Simulation summary

compound & functional & remark & E$_{bind}$ (energy cost of separating the pair) for neutral defects [eV] \\
\hline
vacancy–substitutional complex V_S–Al_W in a freestanding 2H-WS$_2$ sheet & HSE06 & not checked against measurements & 1.22 \\
Bi_BV_N centre in freestanding single-layer hexagonal BN & r2SCAN+rVV10 & depends on the cell's size; not checked against measurements & 3.69 \\